Simulation summary

## reaction HI* → H* + I* on Rh(111) precovered with 1.9 acac per nm², 1.57 nm² cell, acac: acetylacetonate
RPBE//rev-vdW-DF2 results
remark: any barrier to entering the layer is left out; the saddle is mainly another motion than the bond's breaking
energy of the transition state relative to the gas-phase reactant: 0.22 eV

## bond scission in (CH3)2NNH2* to give N(CH3)2* and NH2* on Ru(0001) with a pre-existing CO adlayer of density 9.8 nm⁻², lateral cell area: 1.02 nm²
rev-vdW-DF2 results
remark: this method missed its lab check on clean surfaces' barriers; the layer rearranges into a higher form than its reference, and a lower one may exist; any barrier to entering the layer is left out
energy of the transition state relative to the gas-phase reactant: -0.45 eV

## decomposition of surface-bound MoOF4 to surface-bound MoOF3 and F on Mo(110) with 10.7 coadsorbed O atoms per nm², lateral cell area: 1.12 nm²
rev-vdW-DF2 results
remark: this method missed its lab check on clean surfaces' barriers; the layer has a lower arrangement that the search missed; the layer rearranges into a higher form than its reference, and a lower one may exist
energy of the transition state relative to the gas-phase reactant: -1.25 eV
energy of the transition state less that on the clean surface, both relative to the gas: 2.19 eV